DFT results

rev-vdW-DF2 gives an ordered monolayer of the amine C10H6F17N (R-NH2 → RNH2*, R = 1H,1H,2H,2H-perfluorodecyl) on bare WC(0001), ending in W (remark: not checked against measurements; a small difference, which magnifies errors) a ΔE per added molecule (2.28 → 2.73 molecules/nm², ΔE < 0 favorable) of -1.5 eV and a ΔE per added molecule (2.73 → 3.42 molecules/nm², ΔE < 0 favorable) of -2.3 eV.
rev-vdW-DF2 predicts that an ordered monolayer of the thiol C6H6S (R-SH → RS* + ½ H2, R = phenyl) on clean NiAl(110) (remark: not checked against measurements; a small difference, which magnifies errors) has a ΔE per added molecule (3.46 → 4.33 molecules/nm², ΔE < 0 favorable) of -1.3 eV.
optB88-vdW on rev-vdW-DF2 geometries gives an ordered monolayer of the phosphonic acid C6H7O3P (R-PO(OH)2 → RPO3* + H2, R = phenyl) on adsorbate-free Ag(111) surface (remark: not checked against measurements; a small difference, which magnifies errors) a ΔE per added molecule (3.47 → 3.97 molecules/nm², ΔE < 0 favorable) of 1.5 eV and a ΔE per added molecule (3.97 → 4.63 molecules/nm², ΔE < 0 favorable) of -0.2 eV.
r2SCAN+rVV10 on rev-vdW-DF2 geometries gives an ordered monolayer of the phosphonic acid C10H6F17O3P (R-PO(OH)2 → RPO3H* + H*, R = 1H,1H,2H,2H-perfluorodecyl, H* on a surface anion) on clean GaN(101̄0) (remark: not checked against measurements; a small difference, which magnifies errors; at one density or more, protons moved, so the layer isn't quite the equation's product) a ΔE per added molecule (2.03 → 2.43 molecules/nm², ΔE < 0 favorable) of -5.8 eV and a ΔE per added molecule (2.43 → 3.04 molecules/nm², ΔE < 0 favorable) of -6.9 eV.
rev-vdW-DF2 gives an ordered monolayer of the sulfonic acid C4H10O3S (R-SO3H → RSO3* + ½ H2, R = butyl) on adsorbate-free Al(111) surface (remark: not checked against measurements; a thicker slab binds a little more weakly; a small difference, which magnifies errors) a ΔE per added molecule (3.63 → 4.15 molecules/nm², ΔE < 0 favorable) of -2.5 eV and a ΔE per added molecule (4.15 → 4.84 molecules/nm², ΔE < 0 favorable) of -1.3 eV.
BEEF-vdW on rev-vdW-DF2 geometries gives an ordered monolayer of the phosphonic acid C12H11O3P (R-PO(OH)2 → RPO3H* + ½ H2, R = biphenyl-4-yl) on adsorbate-free Co(0001) surface (remark: not checked against measurements; a small difference, which magnifies errors) a ΔE per added molecule (3.17 → 3.81 molecules/nm², ΔE < 0 favorable) of -1.5 eV and a ΔE per added molecule (3.81 → 4.76 molecules/nm², ΔE < 0 favorable) of -0.1 eV.
rev-vdW-DF2 predicts that an ordered monolayer of the phosphonic acid C10H6F17O3P (R-PO(OH)2 → RPO3H* + ½ H2, R = 1H,1H,2H,2H-perfluorodecyl) on adsorbate-free Ru(0001) surface (remark: not checked against measurements; a small difference, which magnifies errors) has a ΔE per added molecule (2.27 → 2.65 molecules/nm², ΔE < 0 favorable) of -3.8 eV and a ΔE per added molecule (2.65 → 3.17 molecules/nm², ΔE < 0 favorable) of -3.6 eV.
r2SCAN+rVV10 on rev-vdW-DF2 geometries gives an ordered monolayer of the amine C6H7N (R-NH2 → RNH2*, R = phenyl) on bare Ni(111) (remark: not checked against measurements; a small difference, which magnifies errors) a ΔE per added molecule (3.21 → 3.85 molecules/nm², ΔE < 0 favorable) of -1.0 eV and a ΔE per added molecule (3.85 → 4.81 molecules/nm², ΔE < 0 favorable) of 0.2 eV.